DFT results

When Hf(NO3)4 adsorbed on a full inhibitor layer of bis(dimethylamino)dimethylsilane (bound by SiMe2(NMe2)2 + H* → SiC4H12N* + C2H7N; 2.1 per nm²) on a-SiO2 (4.1 OH/nm²) (1.45 nm² supercell) is calculated with transition-state theory on r2SCAN+rVV10 (remark: not checked against measurements; one patch of a glass that a learned potential made; the slab has a lower form; with estimated vibrations), the log10 of the first-order rate constant for molecular desorption in s⁻¹ at 150 °C is 12.4.